ordered In0.5Ga1.5O3 (Cm, No. 8), (001) biaxial strain, ε = +4.5% by PBE+D3(BJ) -> electron band mass 0.17 m_0
HfGeO4 (I-4m2, No. 119) by PBE -> electron band mass 0.52 m_0
Ga7AlP8 (P-4m2), +2.4% biaxial strain in the (001) plane by r2SCAN+D3(BJ) -> electron band mass 0.33 m_0
Ge3Si5 (Pm) by PBE -> electron band mass 0.20 m_0